[HSE06] α-Al2O3 (R-3c), Ca on Al's site next to Cl on O's site, in its lowest form at each charge (remark: the supercell may bias an open shell's anisotropy; not checked against measurements): change in defect formation energy at -1.5% volumetric strain under hydrostatic deformation, charge state +2, Fermi level at the VBM = 586 meV, change in defect formation energy at +1.5% volumetric strain under hydrostatic deformation, charge state +2, Fermi level at the VBM = -580 meV, strain-induced shift in formation energy under -2% in-plane biaxial strain on (001), q = +2, EF = E_VBM = 1364 meV, strain-induced shift in formation energy under +2% in-plane biaxial strain on (001), q = +2, EF = E_VBM = -928 meV, formation energy at -1% strain under [100] uniaxial stress relative to the unstrained crystal, charge state +2, energetically most favourable orientation, Fermi level at the valence band maximum = 174 meV, formation energy at +1% strain under [100] uniaxial stress relative to the unstrained crystal, charge state +2, energetically most favourable orientation, Fermi level at the valence band maximum = -207 meV
[DD-PBE0 on HSE06 geometries] 4H-SiC, substitutional phosphorus impurity at the silicon site adjacent to a substitutional scandium impurity at the silicon site, 4H polytype, charge +1, spin 1/2, on the quasi-cubic site of Si and the quasi-cubic site of Si, about C1 symmetry, nucleus: Sc with 5 C at 2.09 to 2.93 Å, part of the defect, 2.15 Å from the atom with the most spin (remark: transition-metal guests' couplings missed their lab check; rough, as it's sensitive to the k-mesh): ⁴⁵Sc isotropic hfc constant = 7.92 MHz, axial ⁴⁵Sc HFC parameter b (A∥ = A_iso + 2b) = 30.2 MHz
[r2SCAN ΔSCF on r2SCAN+rVV10 geometries] bare β-Si3N4(0001), C atom (bonded to 3 H and C; C-C 1.53 Å; one of 3 alike) of intact adsorbed W(NtBu)2(NMe2)2, coverage 0.67 per nm² (remark: its lab check passed, but had no case like this; the surface is metastable, as it has a lower form; partly dissociated, with a bond stretched by over 18%): C 1s binding energy (referenced to the vacuum level of the adsorbate-free surface, calibrated to one measured line) = 290.06 eV
[r2SCAN+rVV10] Ga2O3 in the amorphous state, one N2 molecule, site of lowest insertion energy in one supercell, nearest atom of the unperturbed glass 2.36 Å from its center, tightest contact N–O 2.37 Å, thermal motion neglected (remark: a learned potential made the glass): maximum guest harmonic frequency in the frozen-host approximation = 2460 1/cm, 2nd largest harmonic wavenumber of the guest species with the host immobilized = 330 1/cm, 3rd largest harmonic wavenumber of the guest species with the host immobilized = 260 1/cm, 4th highest harmonic frequency of the guest (host atoms fixed) = 220 1/cm, 5th highest harmonic frequency of the guest (host atoms fixed) = 180 1/cm, 6th highest harmonic frequency of the guest (host atoms fixed) = 130 1/cm
[HSE06] monoclinic HfO2 (P21/c), substitutional strontium impurity at the hafnium site adjacent to an oxygen vacancy defect, ground-state structure at each charge state q (remark: not checked against measurements): P_min (q = -2, EF at VBM), lowest principal value of the elastic dipole tensor Pij (P > 0 for expansion) = 6.4 eV, middle eigenvalue of the elastic dipole tensor, charge state -2, EF at the valence band maximum (positive for lattice expansion) = 13.1 eV, largest principal elastic dipole component, q = -2, Fermi level referenced to and set at the VBM (positive sign for lattice dilation) = 23.1 eV
[harmonic transition-state theory on RPBE//rev-vdW-DF2] the reaction HCOOH* → HCOO* + H* on Ru(10-15) precovered with 1.2 chd per nm², 1.69 nm² cell, chd: 1,3-cyclohexadiene: log10 of the forward rate constant in s⁻¹ at 200 °C = 13.0, log10 of the forward rate constant in s⁻¹ at 300 °C = 13.1, log10 of the forward rate constant in s⁻¹ at 400 °C = 13.1, lg(k_rev/s⁻¹) at 300 °C, site-normalised, unit coverages = 0.5
[LAK on r2SCAN geometries] amorphous multicomponent oxide with In, Ga and Zn cations in a mole ratio of 3:1:1, metal with a share of the trapped electrons at an O vacancy holding one H (charge -1; with two electrons trapped on metals) (remark: such values missed their lab check, which had only other elements; a learned potential made the glass; most sites may ionize in a larger cell; some sites include a lasting rearrangement of the glass; most sites are probably less stable than at charge +1): site-averaged magnitude of C_Q for ¹¹⁵In (33 sites with In in that position) = 277 MHz, smallest ¹¹⁵In NMR quadrupolar coupling magnitude C_Q among 33 sites where the atom in question is indium = 60 MHz, ¹¹⁵In C_Q magnitude (max. of 33 In sites) = 514 MHz, 1σ dispersion in the magnitude of C_Q (e²qQ/h) for ¹¹⁵In over 33 indium sites = 89 MHz, mean magnitude of the ¹¹⁵In quadrupolar coupling constant C_Q over the 7 sites coordinated by 3 O = 293 MHz, mean magnitude of the ¹¹⁵In quadrupolar coupling constant C_Q over the 21 sites coordinated by 4 O = 283 MHz
[DD-r2SCAN] cubic Y2O3 (Ia-3), substitutional nickel impurity at the yttrium site, 6-coordinate Y site, mean Y–O bond length 2.28 Å, spin-only moments 0 μB (charge +1) and 1 μB (charge 0) (remark: the host also self-traps holes; such barriers missed their lab check, and real ones can be far lower): Marcus barrier for valence-band hole capture by the 0 charge state = 0.02 eV
[harmonic transition-state theory on optB88-vdW//rev-vdW-DF2] dissociation of adsorbed AlI3 into adsorbed AlI2 and I on Al/Sc-terminated Al3Sc(111) with 8.6 preadsorbed Cl atoms per nm², periodic surface cell of 1.16 square nanometres (remark: the same calculation in rev-vdW-DF2 missed its lab check on clean surfaces' barriers; the saddle has no imaginary mode on a rigid slab; any barrier to entering the layer is left out; may be too fast, as any rise to the separated fragments isn't counted): log10(sr) at 300 °C, with sr the reactive sticking coefficient without blocking by the layer = -6.9
[r2SCAN+rVV10] polar orthorhombic (Pca21) HfO2 with La on 3.12% of the cation sites and H on 1.56% of the anion sites, stress-free, one quasi-random Hf31LaO63H cell, uniform polarization reversal with oxygen crossing the cation planes, through Pbcm (remark: this method missed its lab check; real films switch at far lower fields): Ec,int from the path's maximum slope, forward direction = 17.3 MV/cm, intrinsic switching field from the maximum slope of the energy path, backward = 17.3 MV/cm
[transition-state theory on rev-vdW-DF2//r2SCAN+rVV10] hydroxylated α-cristobalite SiO2(101) with 4.9 single silanols per nm², reaction O-Ni(C5H5)* + H2O → O-Ni(OH)* + CpH (co-reactant's ligand exchange; following O-H* + NiCp2 → O-Ni(C5H5)* + CpH; the grafted Ni is bonded to one O of the surface), 1.63 nm² simulation cell (remark: r2SCAN+rVV10 missed its lab check on barriers; a higher saddle may lie on the way; the products lie above the transition state): lg(r/s⁻¹) per free surface site, gas → TS, 1 Torr, 100 °C = -9.0, lg(r/s⁻¹) per free surface site, gas → TS, 1 Torr, 200 °C = -6.7, lg(r/s⁻¹) per free surface site, gas → TS, 1 Torr, 300 °C = -5.2, lg(r/s⁻¹) per free surface site, gas → TS, 1 Torr, 400 °C = -4.2, log k (base 10, s⁻¹) referenced to the adsorbed state, T = 100 °C = -5.3, log k (base 10, s⁻¹) referenced to the adsorbed state, T = 200 °C = -1.5
[RPBE on rescaled r2SCAN geometries] Os2Al3 (I4/mmm), isolated [100] nanowire with a diameter of 1.5 nm, made, 40-atom Al24Os16 repeat unit (remark: functionals differ widely on its moments; its moments gain little, and may vanish with more k-points): highest atom-resolved magnetic moment = 0.12 μB, min. on-site moment μ_min (negative if antiparallel to μ_max) = -0.08 μB, sum of local magnetic moments per 40-atom cell = 0.07 μB
[rev-vdW-DF2] CoCp(CO)2 adsorbed on W(110), with half a layer of O in threefold hollows (2×1), 0.88 intact molecules per nm² (remark: not checked against measurements; at best metastable, as a reacted form is lower in r2SCAN+rVV10): Ead (negative values indicate attraction to the surface) = -1.69 eV
[RPBE//r2SCAN+rVV10] pristine monoclinic ZrO2(-111) slab after adding 10.5 HBr per nm² as adsorbate, removal of one surface atom as ZrBr4(g), in-plane supercell area: 1.33 nm2 (remark: not checked against measurements; a rebuilt layer, which a real surface needn't reach; an upper bound): ΔE_removal at the most favorable site found, with any ligands drawn from the surface = -1.19 eV
[optB88-vdW//rev-vdW-DF2] *CH3CH2I → *C2H5 + *I on Rh(111) predosed with fluorine to 9.9 atoms nm⁻², periodic surface cell of 1.01 square nanometres (remark: the same calculation in rev-vdW-DF2 missed its lab check on clean surfaces' barriers; any barrier to entering the layer is left out): transition-state energy referenced to the vapour-phase reactant = -1.32 eV
[PBEsol ΔSCF on r2SCAN+rVV10 geometries] (OH + H)/Si0.5Ge0.5(100) (Si–OH and Ge–H on each dimer, alternate sides of the row), surface Si atom (bonded to 2 Si and Ge, and to O of the adsorbate; 2.8 Å below the adsorbate-free surface's top heavy atom) beside reacted RuO4 (split into O2Ru (on Ge and Si), O (on Si) and O (on Ge and Si)), adsorbed at a surface density of 0.82 × 10¹⁴ per cm² (remark: its lab check passed, but had no case like this; one random arrangement of the alloy; other products may be lower): Si 2p3/2 binding energy (referenced to the vacuum level of the adsorbate-free surface, calibrated to one measured line) = 104.74 eV, EB(Si 2p3/2) − EB(substrate Si 2p3/2) = 0.97 eV